Simulation summary

crystal & case & functional & remark & result \\
\hline
W_In with added H near the a-HfO$_2$/a-In$_3$GaZn$_2$O$_8$ interface & 1.3 Å into the amorphous In3GaZn2O8 from interface 1 & TASK & one site in one model; the glass itself may hold the carrier; includes a wider rearrangement of the stack; its depth differs with its charge; the same calculation in HSE06 missed its lab check & (+4/+3) charge transition level above the VBM of amorphous In$_3$GaZn$_2$O$_8$ 1.92 eV; (+3/+1) charge transition level above the VBM of amorphous In$_3$GaZn$_2$O$_8$ 1.83 eV \\
In vacancy in the vicinity of the a-In$_3$GaZn$_2$O$_8$/a-Al$_2$O$_3$ interface & 2.3 Å into the amorphous In3GaZn2O8 from interface 1 & hybrid DFT (HSE06) & one site in one model; a metastable level; the glass itself may hold the carrier; includes a wider rearrangement of the stack; this method missed its lab check & (-1/-2) charge transition level above the VBM of amorphous In$_3$GaZn$_2$O$_8$ 2.14 eV; (-2/-3) charge transition level above the VBM of amorphous In$_3$GaZn$_2$O$_8$ 1.85 eV \\